Compound	Case	Theory	Remark	Shortest C-Ir bond length between adsorbate and surface [Å]
TMA on the clean IrO2(110) surface	molecular adsorption, coverage 0.83 nm⁻²	rev-vdW-DF2	the thin slab distorts; at best metastable, as a reacted form is lower in r2SCAN+rVV10	2.42